Ga for Si in plane 2 (site 1, with 4 Si as neighbours) at a contact of amorphous Ti0.33Si0.67 on Si, sample 2 by a tunnelling model on r2SCAN (VASP, unrelaxed) → log10 of the contact resistivity in Ω cm² -9.27
(31-40) GB in Ru with O substituting for Ru at the site of small Voronoi volume by r²SCAN → segregation energy per defect -1.37 eV, boundary energy 1.42 J/m², excess volume 0.481 Å, specific resistance 0.9221 fΩ m²
Co Σ5(210) GB with S and H interstitials at sites 1 and 3, respectively by PET-OMATPES (a learned potential) → segregation energy per defect -1.14 eV, boundary energy -1.14 J/m², excess volume 0.892 Å
substitutional Sn on Si site 1 (4 Si neighbors) in the film of the amorphous Ti0.33Si0.67/Si contact (sample 3) by PET-MAD (a learned potential, unrelaxed) → segregation energy from the bulk -0.377 eV
Ge migration along the O–Si⁴⁺–O path in a-SiO2 containing an oxygen vacancy under +4.0% strain (around site 47, Si–O–Si angles 126° and 124°) by PET-MAD (a learned potential) → formation energy relative to the atom in crystalline Si 2.86 eV, energy change in the hop 1.57 eV
Sn-doped a-Ti0.62(Si,Ge)0.38/Si0.5Ge0.5 contact (sample 3, dopant on Ge site 3 in plane 1, next to 3 Ti, 1 Ge and 2 Si) by HSE06 with spin–orbit coupling → segregation energy from the bulk 0.0225 eV, shift of the electron barrier -0.00673 eV
oxygen on a monolayer of Al on V(110) by HSE06 (our DFT code, free layers: 2, k points: 12, layers: 4, vacuum ang: 17) → O adsorption energy at 1/4 ML -4.15 eV, O adsorption energy from 1/4 to 1/2 ML -4.09 eV, O adsorption energy from 1/2 to 1 ML -4.54 eV, change in work function at 1/4 ML 0.44 eV
Si²⁺–O–Si⁴⁺ migration pathway for S across bridge #15 (142° angle at O) at the model A Si(001)–SiO2 interface by HSE06 (CP2K, on relaxed structures) → formation energy relative to the atom in crystalline Si 1.08 eV, migration barrier 0.853 eV
substitutional Se on Si site 13, coordinated by 5 Ti and 2 Si, on the film side of the interface between Si and amorphous Ti0.50Si0.50 (wide sample 5) by PET-MAD (a learned potential, unrelaxed) → segregation energy from the bulk -1.58 eV
B for Ge in the film (site 1, with 1 Ti and 4 Ge as neighbours) at a contact of amorphous Ti0.33(Si,Ge)0.67 on Si0.5Ge0.5, sample 2 by HSE06 with spin–orbit coupling → segregation energy from the bulk -0.0727 eV, shift of the electron barrier 0.117 eV
O* on the Al monolayer of Al/Ag/Au(111) by the mean of r2SCAN and BEEF-vdW → O adsorption energy at 1/4 ML -4.39 eV, upright O vibration at 1/4 ML 321 cm⁻¹, energy of swapping the top two layers under oxygen 1.9 eV/atom
oxygen on Mo_ML/Pt(111) by the mean of r2SCAN and BEEF-vdW → O adsorption energy at 1/4 ML -4.24 eV, O adsorption energy from 1/4 to 1/2 ML -4.22 eV, O adsorption energy from 1/2 to 1 ML -3.85 eV, change in work function at 1/4 ML -0.22 eV, upright O vibration at 1/4 ML 503 cm⁻¹, energy of swapping the top two layers under oxygen 0.85 eV/atom